Y2Sc3N5 [C2/m, #12], (100) surface plane, 14.2 Å thick film | DFT-PBEsol | electron affinity 2.8 eV
AuCuAl4 [Cmme, #67], Cd dopant on an Al site (next to 11 Al and 4 Cu), 12.5% Cd-doped | DFT (LDA) | density of states within about 0.4 eV of the Fermi level 0.384 states/eV per atom
Zr3CN2 [Immm, #71], (001) surface plane, 14.6 Å thick film | DFT-PBEsol | work function 2.5 eV
BaZnOS [Cmcm], La substituting for Ba, 1 in 8 | PET-OMAD-S (machine-learned potential) | substitution energy 0.6 eV
GaAs, thin (110)-oriented layer, thickness ~10 Å, Sb replacing the outermost As atoms | DFT-PBEsol | mean distance to the nearest neighbour 2.462 Å | height between the outermost atoms 8.949 Å | distance from a replaced site to the nearest atom of the rest of the film 2.570 Å
ordered Si0.5Ge0.5 [R-3m, #166], (11-20) surface plane, H-capped slab of thickness 9.9 Å | DFT-PBEsol | ionization potential 4.5 eV
hcp Cd [P63/mmc], (10-11) surface, 9.5 Å film | DFT-PBE (remark: doubtful: the cells may differ in a second way, such as a distortion that only some of them made, so their differences needn't come from the stated change) | surface energy 0.4 J/m² [experiment: Cd (phase not stated): mean surface energy 0.67 J/m² (573 K)]
MnCrIr6Si8 [R3, #146] | RPBE | net moment 0.2 μB per atom